The reaction Si (adatom) + Ga (top layer) → Si (top layer) + Ga (adatom) (an adatom's exchange into the top layer) on clean GaSb(110) (1.58 nm² cell) was studied in rev-vdW-DF2//r2SCAN+rVV10 (remark: not checked against measurements), where its activation energy from an intermediate equals 0.69 eV and its reverse reaction barrier equals 1.32 eV.
Within transition-state theory on rev-vdW-DF2//r2SCAN+rVV10 (no better than guessing on published processes), the initial uptake of MoCl5 after the inhibitor pentanenitrile (100 Pa; a full layer wherever it stays) on clean W(110) vs. amorphous SiO2 with 4.1 OH/nm² (precursor partial pressure 10 Pa) (remark: this method missed its lab check on sticking probabilities; first steps on ideal surfaces, not a film's selectivity; one patch of a glass that a learned potential made; the limits are for a further step that takes 1 s or no time; the slab has a lower form; this approach missed its lab check on selectivity; uptake on SiO2 may be too low; uptake on W(110) is rough) is found to have a lower bound on the base-10 logarithm of the uptake rate on W(110) relative to SiO2 at 250 °C of 0.4, a lower bound on the base-10 logarithm of the uptake rate on W(110) relative to SiO2 at 400 °C of -2.7, a lower bound on the base-10 logarithm of the uptake rate on W(110) relative to SiO2 at 550 °C of -4.6, an upper limit of log10(R_W(110)/R_SiO2) for uptake at 250 °C of 2.0, an upper limit of log10(R_W(110)/R_SiO2) for uptake at 400 °C of 2.5 and an upper limit of log10(R_W(110)/R_SiO2) for uptake at 550 °C of 2.8.
Within B3LYP-D4/C-PCM, the aqueous cleavage of the Si-Si bond of Si(SiH3)(CH3)(OH)-SiH3 (a cluster model of silicon with carbon) by HF2⁻ (1 M etchant, 3 more waters treated explicitly, associative channel) (remark: this method missed its lab check) is found to have a Gibbs free energy increase at 25 °C between the two points that define the ωB97M-V barrier of 91.1 kJ mol⁻¹.
Within RPBE//r2SCAN+rVV10, the reaction H(g) → H(surface) on initially bare NiSi(010), in the setting Pnma, whose b is the shortest axis, after adsorbing 7.1 H per nm² (1.13 nm² cell) (remark: not checked against measurements; a rebuilt layer, which a real surface needn't reach; the starting surface has a lower form) is found to have an average reaction energy from zero to this coverage of -2.55 eV.